DFT results

r²SCAN gives Ag<sub>5</sub>Hf<sub>3</sub> [P4/mmm, no. 123] a DOS(E<sub>F</sub>) (with SOC) of 0.60 per eV per atom.
r²SCAN gives Au<sub>2</sub>GeTe [R-3m, no. 166] a DOS(E<sub>F</sub>) (with SOC) of 0.45 per eV per atom.
r²SCAN predicts that AuLaNi [C2/m, no. 12] has a DOS(E<sub>F</sub>) (with SOC) of 0.65 per eV per atom.
r²SCAN predicts that La<sub>6</sub>Pt<sub>2</sub>Ru [P2<sub>1</sub>/c, no. 14] has a DOS(E<sub>F</sub>) (with SOC) of 0.97 per eV per atom and a binding energy per atom relative to free atoms (SOC included) of 5.07 eV per atom.
r²SCAN gives AgCoHf<sub>4</sub> [P4/mmm, no. 123] a DOS(E<sub>F</sub>) (with SOC) of 0.58 per eV per atom.
r²SCAN predicts that Ge<sub>2</sub>Hf<sub>6</sub>Mn [P-62m, no. 189] has a DOS(E<sub>F</sub>) (with SOC) of 0.56 per eV per atom.
r²SCAN gives HfRu<sub>3</sub>Zr<sub>2</sub> [P-3m1, no. 164] a DOS(E<sub>F</sub>) (with SOC) of 0.18 per eV per atom and a binding energy per atom relative to free atoms (SOC included) of 6.69 eV per atom.
r²SCAN predicts that Al<sub>4</sub>Au<sub>2</sub>Ca<sub>3</sub> [C2/m, no. 12] has a DOS(E<sub>F</sub>) (with SOC) of 0.49 per eV per atom.
r²SCAN gives Hf2V3Ge [P63/mmc] a DOS(E<sub>F</sub>) (with SOC) of 0.50 per eV per atom.
r²SCAN predicts that Au<sub>3</sub>InZr<sub>4</sub> [P4/mmm, no. 123] has a DOS(E<sub>F</sub>) (with SOC) of 0.74 per eV per atom.
r²SCAN gives AlB<sub>2</sub>Fe<sub>5</sub>Hf<sub>2</sub> [P4/mbm, no. 127] a DOS(E<sub>F</sub>) (with SOC) of 0.60 per eV per atom and a binding energy per atom relative to free atoms (SOC included) of 5.42 eV per atom.
r²SCAN predicts that Al<sub>2</sub>Au<sub>2</sub>Sc [P4/nmm, no. 129] has a DOS(E<sub>F</sub>) (with SOC) of 0.46 per eV per atom.